DFT results

PBE+D3(BJ) predicts that TaWS2Se2 [P3m1, no. 156] has an a-axis lattice constant of 3.287 angstrom, a unit cell dimension c of 24.77 angstrom, a theoretical density of 8.410 g/cm3, an average nearest-neighbor distance of 2.491 angstrom, a minimum first-shell coordination distance d_min of S of 2.426 angstrom and a first-shell S bond distance (max.) of 2.448 angstrom. DFT-PBEsol gives MgPb2S2Se [Imm2, no. 44] (under biaxial strain of -4.5% in the (001) plane) an E(ε) − E(0) of 37.22 meV/atom and an average in-plane normal stress (+ tensile, − compressive) of -5.775 GPa. PET-OMAD-S (machine-learned potential) gives Cu6PAs [P4/mmm] an elastic constant C44 of 35.65 GPa. DFT-PBE predicts that CsNaF2 [P4/mmm, no. 123] has a GH of 12.70 GPa, a Hill-averaged Young's modulus of 32.79 GPa, an elastic constant C11 of 42.95 GPa, an elastic constant C12 of 20.90 GPa and an elastic constant C13 of 13.73 GPa. MACE-MPA-0 (machine-learned potential) predicts that SnGe [F-43m] has a volume of 28.5 Å3/atom. DFT-PBE gives Zn2HfSnO6 [R3, no. 146] (under biaxial strain of +1.6% in the (11-20) plane) a calculated band-gap energy of 2.60 eV. DFT-PBEsol predicts that wurtzite GaP (under biaxial strain of -0.8% in the (10-10) plane) has a me* of 0.17 m0. As measured, GaP (F-43m) has an electron mass of 0.25 m_e (n-type, cyclotron mass, B along [100], pulsed-field cyclotron resonance). DFT-PBEsol gives Hf4TiB5 [Immm, no. 71] a calculated band-gap energy of 0.00 eV.